First-principles data

crystal	space group	method	spectral reflectance R(λ) at 450 nm [%]	spectral reflectance R(λ) at 550 nm [%]	spectral reflectance R(λ) at 633 nm [%]	spectral reflectance R(λ) at 650 nm [%]
HfNi₁₅Sn₄	P4/mmm	r2SCAN	48	62	68	68
CaLa3Mg4	Pmmm	r2SCAN	54	58	60	61
YMg₄Au	P6̄2m	r2SCAN	62	64	65	64
CaLaCu₂	Fm3̄m	r2SCAN	45	46	36	39
Li₇Pb₂	P3̄m1	r2SCAN	40	35	56	58
NaSrPt₆B₂	P6/mmm	r2SCAN	58	60	63	64
MgAgIn	P6̄2m	r2SCAN	83	80	76	75
Y₂ScPt₄Ga₃	P4̄m2	r2SCAN	44	48	50	51